compound & space group & case & functional & remark & surface energy γ [J/m^2] \\
\hline
TaPd2Cu & I4/mmm & (100) surface, 5.8 Å film & HSE06 & doubtful: it includes the strain energy of another functional's geometry & 2.3 \\
SrScCuTe3 & Cmcm, orthorhombic & (110) surface plane, t_film = 8.0 Å & SevenNet-l3i5 (machine-learned potential) & - & 0.4 \\
Ru2NiCu & P4/mmm & (110) surface, 5.4 Å film & vdW-DF3-opt2 & doubtful: it includes the strain energy of another functional's geometry & 2.7 \\
TaAu2Cu & P4mm, tetragonal & (110) surface plane, t_film = 6.1 Å & HSE06 & doubtful: it includes the strain energy of another functional's geometry & 1.6 \\
Ni3Bi2Te2 & C2/m, monoclinic & (110) surface plane, t_film = 11.3 Å & PET-OMat-S (machine-learned potential) & - & 0.5 \\
AgAsO3 & C2/m, monoclinic & (110) surface plane, t_film = 16.3 Å & r2SCAN & doubtful: it includes the strain energy of another functional's geometry & 0.7 \\
Zr4AlC2Sb & P-6m2, hexagonal & (11-20) surface plane, t_film = 5.0 Å & LDA & doubtful: it includes the strain energy of another functional's geometry & 2.1 \\
Ta2WCu & P4/mmm & (110) surface, 6.9 Å film & HSE06 & doubtful: it includes the strain energy of another functional's geometry & 2.7 \\
Mn2Pt6Ni & Fmmm & (001) surface, 11.6 Å film & PBEsol & not the ground state & 2.3 \\
V4Mo3 & R-3m, rhombohedral & (0001) surface plane, t_film = 6.2 Å & r2SCAN & - & 3.3 \\
TiCoAl & I4mm, tetragonal & (100) surface plane, t_film = 8.5 Å & LDA & doubtful: it includes the strain energy of another functional's geometry & 2.6 \\
MgLa3Pt2AuIn2 & Amm2, orthorhombic & (010) surface plane, t_film = 13.2 Å & PBEsol & - & 1.1 \\
Pu2Ni2Sn & P4/mbm, tetragonal & (100) surface plane, t_film = 7.0 Å & HISS & not the ground state; doubtful: it includes the strain energy of another functional's geometry & 1.0 \\
CsPb2Cl5 & Immm & (100) surface, 10.8 Å film & HSE06 & - & 0.2 \\
CaGeSeO6 & P312 & (11-20) surface, 7.3 Å film & MS0 & doubtful: it includes the strain energy of another functional's geometry & 1.1 \\
Sr2CaP4 & Fdd2, orthorhombic & (010) surface plane, t_film = 4.3 Å & r2SCAN & - & 0.6 \\
CrGe2 & Pnma, orthorhombic & (001) surface plane, t_film = 16.3 Å & LDA & doubtful: it includes the strain energy of another functional's geometry & 2.3 \\
SrCuRhSb2 & P4/nmm, tetragonal & (100) surface plane, t_film = 4.5 Å & r2SCAN & - & 0.6 \\
CdHg3S2Te2 & R3m, rhombohedral & (11-20) surface plane, t_film = 6.6 Å & r2SCAN & - & 0.2 \\
V4ZnGeC2 & P-6m2, hexagonal & (11-20) surface plane, t_film = 7.3 Å & LDA & doubtful: it includes the strain energy of another functional's geometry & 3.1 \\
KZrF5 & Immm & (001) surface, 13.7 Å film & r2SCAN & - & 0.2 \\
tetratantalum hafnium pentacarbide & I4/m, tetragonal & (100) surface plane, t_film = 10.6 Å & HSE06 & doubtful: it includes the strain energy of another functional's geometry & 2.5 \\
SrInN & P4/nmm, tetragonal & (100) surface plane, t_film = 9.6 Å & PBEsol & - & 0.9 \\
InAuAs2 & C2/m, monoclinic & (010) surface plane, t_film = 3.7 Å & r²SCAN+SOC & doubtful: it includes the strain energy of another functional's geometry & 0.5 \\
PtBiS & P213 & (001) surface, 9.4 Å film & r²SCAN+SOC & doubtful: it includes the strain energy of another functional's geometry & 0.4 \\
ZnPo & F-43m & (110) surface, 20.0 Å film & mBEEF & doubtful: it includes the strain energy of another functional's geometry & 0.2 \\
Hf2Se3 & C2/c, monoclinic & (010) surface plane, t_film = 11.1 Å & r2SCAN & - & 0.6 \\
HfNbCSn & P6_3mc, hexagonal & (10-10) surface plane, t_film = 8.4 Å & r2SCAN & - & 2.4 \\
PtSi2 & Pnnm, orthorhombic & (010) surface plane, t_film = 12.0 Å & r²SCAN+SOC & - & 1.5 \\
BaPdIn & C2/m, monoclinic & (010) surface plane, t_film = 4.7 Å & LDA & doubtful: it includes the strain energy of another functional's geometry & 1.0 \\
hexagonal gadolinium oxide & - & (0001) surface plane, t_film = 5.8 Å & rigid-ion Morse (force field) & - & 0.6 \\
Zr8Si & I4/mmm, tetragonal & (001) surface plane, t_film = 6.3 Å & r2SCAN & - & 1.6 \\